Computed values

AuBr in P42/ncm, sheet, 3 layers / SCAN / electron affinity: 3.70 eV
CaZnF$_{4}$ in Cmmm, no. 65, (010) facet, 7.1 Å thick layer / PBE0@PBE / calculated band gap E$_{g}$: 8.10 eV
WSiGe in Pmmn, no. 59 / GGA-PBE / density of states within about 0.4 eV of the Fermi energy: 0.226 states/eV per atom
chalcopyrite MgSiN$_{2}$ in I-42d, no. 122, (110) facet, 9.8 Å thick layer / PBE+D3(BJ) / valence band maximum below the vacuum level: 5.40 eV
ScInS$_{3}$ in Cm, no. 8, (010) facet, 7.6 Å thick layer / r²SCAN / electron affinity: 4.83 eV
CdAs$_{2}$O$_{6}$ in P-31m, no. 162 / HSE / calculated largest gap near E$_{F}$: 3.951 eV / calculated energy gap between occupied and unoccupied states: 3.951 eV
AgGaAsBr in Cc, no. 9 / optB88-vdW (remark: doubtful: it includes the strain energy of another functional's geometry) / formation enthalpy: -0.29 eV/atom
HfTaNb$_{4}$N$_{6}$ in Pm, no. 6, neutral N vacancy defect (Vac$_{\mathrm{N}}$) (next to 5 Nb and 1 Ta), 24 atoms per supercell, pure elements as reference / r2SCAN+SOC (remark: doubtful: it includes the strain energy of another functional's geometry) / defect formation enthalpy ΔH$_{f}$: 2.96 eV
Ta$_{5}$NbC$_{6}$ in P2/m, no. 10, P replacing C (P$_{\mathrm{C}}$) (site 3 of 4), dopant: P, 16.7% / optB86b-vdW / density of states within about 0.4 eV of the Fermi energy: 0.396 states/eV per atom
MnTiI$_{6}$ in R3, no. 146, freestanding sheet, 1-layer slab / rev-vdW-DF2 / max. atomic spin moment m$_{s}$: 4.201 μ_B
TiSiC$_{2}$ in P3m1, no. 156, N replacing C (N$_{\mathrm{C}}$) (site 6 of 6), 1/24 substitution / MACE-MPA-0 (machine-learned potential) / energy of substitution: -2.84 eV
NiCuSi in F-43m, no. 216, Zn replacing Cu (Zn$_{\mathrm{Cu}}$), 1/8 substitution / GGA-PBEsol / density of states within about 0.4 eV of the Fermi energy: 0.460 states/eV per atom